{"formula": "ScZrIn", "sg": "P63/mmc", "case": "(10-10) surface, 8.6 Å film", "xc": "HSEsol+SOC", "calculated band gap [eV]": 0.00}
{"formula": "Mn3TeO8", "sg": "P2", "xc": "r2SCAN+rVV10", "density of states within about 0.4 eV of the Fermi level [states/eV per atom]": 0.197, "spin polarisation near the Fermi level [%]": 99.33, "largest spin moment on one atom [μB]": 3.422}